1. rutile TiO2 with 2 Al for Ti and 1 O vacancy in 16 formula units, lowest arrangement found, (101) film at +1% biaxial strain, space group P1, the ideal rutile cell's axes, single domain at 0 K and fixed strain: r²SCAN+rVV10 with PBEsol's Born charges and ε∞ (remark: this method missed its lab check; the rutile cell can't hold a distortion that may lower it; functionals disagree over twofold along one direction; for one orientation of the dopants; the cell is polar, so this may be a frozen ferroelectric's response; undoped rutile TiO2 comes out much too soft) smallest principal value of the zero-frequency dielectric tensor 70.0, median eigenvalue of the static permittivity tensor εs 151, highest principal value of the static permittivity tensor 377